| Formula | Space group | Theory | Result |
|---|---|---|---|
| monoclinic C₆H₃F₃ | #15 | r²SCAN+rVV10 | theoretical density 1.74 g/cm^3 |
| cubic ScTiCo₄ | #216 | r2SCAN | number of electrons in occupied 3d states per Sc atom 2.0; normalized first moment of the occupied Sc 3d projected density of states about EF -2.36 eV; number of electrons in occupied 3d states per Ti atom 2.9; normalized first moment of the occupied Ti 3d projected density of states about EF -2.11 eV; number of electrons in occupied 3d states per Co atom 7.8; normalized first moment of the occupied Co 3d projected density of states about EF -2.62 eV |
| orthorhombic Sc₅HfIr₆ | #71 | r2SCAN | mean Bader charge on scandium atoms 1.64 e; mean Bader charge on hafnium atoms 1.80 e; mean Bader charge on iridium atoms -1.67 e |
| HfI2Br2 | P2/c | r²SCAN+rVV10 shifted to the HSE06 gap | refractive index extrapolated to infinite wavelength 2.15; high-frequency dielectric constant 4.61; RI at 589 nm 2.26; Δn(λ → ∞) 0.096; optical birefringence at 589 nm 0.137; V-number 13 |
| monoclinic Tl₂BaPuCl₈ | #10 | r²SCAN+rVV10 shifted to the HSE06 gap | principal refractive index at 589 nm (axis nearly normal to the ab plane) 1.92; b-axis refractive index at 589 nm 2.04; refractive index at 589 nm in a direction 9° from the a axis 2.05 |
| orthorhombic KBaPO₄ | #62 | r²SCAN shifted to the HSE06 gap | lowest photon energy with direct absorption coefficient α_dir ≥ 1 μm⁻¹ 7.33 eV; calculated offset of the absorption onset above the band gap 0.42 eV; lowest photon energy with direct absorption coefficient α_dir ≥ 10 μm⁻¹ 8.14 eV; direct optical absorption coefficient α at λ = 589 nm 0.00 per μm; ideal solar cell efficiency for a 0.5 μm thick absorber with direct absorption only 0.0 % |
| orthorhombic Rb₂Li₅B₇O₁₄ | #40 | r2SCAN | energy above hull (E_hull) 0.0 meV/atom; cohesion energy 5.83 eV per atom; theoretical density 2.75 g/cm^3 |
| monoclinic Rb₃LaNp₂Te₆ | #12 | r²SCAN+rVV10 | minimum neptunium–tellurium bond distance d_min 3.18 Å; minimum lanthanum–tellurium bond distance d_min 3.23 Å; minimum rubidium–tellurium bond distance d_min 3.61 Å |
| monoclinic Cm₃Re₂O₁₀ | #12 | r2SCAN | main component Vzz of the EFG tensor at Re 14.9 ×10²¹ V/m²; EFG asymmetry parameter η at the Re site 0.06; Re quadrupolar coupling magnitude 697 MHz; Re NQR frequency ν_NQR (highest line) 209 MHz |
| K2NaLiS2 | Ibam | r2SCAN | mean Bader charge on potassium atoms 0.79 e; mean Bader charge on sodium atoms 0.81 e; mean Bader charge on lithium atoms 0.88 e; mean Bader charge on sulfur atoms -1.63 e |
| Ba2Pd6As3 | P-62m | r2SCAN | ρλ along the worst axis 47.8 ×10⁻¹⁶ Ω m² |
| monoclinic Sc₄GeSe₂S | #10 | HSE06 | calculated energy band gap 0.00 eV |
| trigonal KAgFe₂I₈ | #147 | r²SCAN+U+rVV10 | number of electrons in occupied 3p states per K atom 6.0; K 3p-band center vs. VBM (occupied states) -13.77 eV; number of electrons in occupied 4d states per Ag atom 9.9; Ag 4d-band center vs. VBM (occupied states) -2.93 eV; number of electrons in occupied 3d states per Fe atom 6.1; Fe 3d-band center vs. VBM (occupied states) -5.63 eV |
| rhombohedral Na₃Rh₃TiS₈ | #166 | r2SCAN | n-type DOS effective mass 2.1 m0; effective density of states in the conduction band at 300 K 7.5e+19 cm⁻³; energy separation to the next conduction band 0.43 eV; hole effective mass 2.5 m0; mdh* 5.5 m0; NV (300 K) 3.2e+20 cm⁻³ |
| orthorhombic C₁₂H₁₂ErNaO₁₂ | #20 | r²SCAN+rVV10 | theoretical density 2.38 g/cm^3 |
| CuMnSn2Se5 | Cmc21 | r2SCAN | abs(m_spin) on Mn (SOC) 3.71 Bohr magnetons; net spin moment with SOC 3.09 μB per formula unit |
| triclinic (C₁₂H₁₄N₂)Br₂ | #2 | HSE06 | calculated energy band gap 3.22 eV |
| monoclinic Sc₃Se₂S₂ | #12 | r2SCAN | single-crystal elastic constant C11 103 GPa; single-crystal elastic constant C12 42.0 GPa; single-crystal elastic constant C13 36.1 GPa; single-crystal elastic constant C22 133 GPa; single-crystal elastic constant C23 26.5 GPa; single-crystal elastic constant C33 127 GPa |
| monoclinic Sr₂Mg₂Ga | #15 | r2SCAN | average atomic basin volume of strontium from Bader analysis 24.5 Å³; average atomic basin volume of magnesium from Bader analysis 25.4 Å³; average atomic basin volume of gallium from Bader analysis 55.1 Å³ |
| triclinic C₃H₁₀CaCl₂N₂O₄ | #2 | r²SCAN+rVV10 shifted to the HSE06 gap | n(589 nm) at 39° from the b axis 1.53; refractive index at 589 nm in a direction 35° from the a axis 1.63; principal index of refraction at λ = 589 nm with vibration direction 7° from c 1.68 |
| monoclinic AuAl | #11 | r2SCAN | number of electrons in occupied 5d states per Au atom 9.6; normalized first moment of the occupied Au 5d projected density of states about EF -5.81 eV; number of electrons in occupied 3p states per Al atom 2.3; normalized first moment of the occupied Al 3p projected density of states about EF -4.38 eV |
| trigonal Ra₃AmTa₂O₉ | #164 | r2SCAN | E_f -3.17 eV per atom |
| hexagonal SrPd₆Bi₄ | #187 | r2SCAN | absorption cross section per particle volume (C_abs/V) for a small sphere immersed in water, 400 to 700 nm 23 μm²/μm³; absorption cross section per particle volume (C_abs/V) for a small sphere immersed in water, 700 to 1350 nm 5.8 μm²/μm³ |
| Cs2CoRhS4 | Fddd | r²SCAN+rVV10 | minimum cobalt–sulfur bond distance d_min 2.20 Å; minimum rhodium–sulfur bond distance d_min 2.25 Å; minimum cesium–sulfur bond distance d_min 3.52 Å |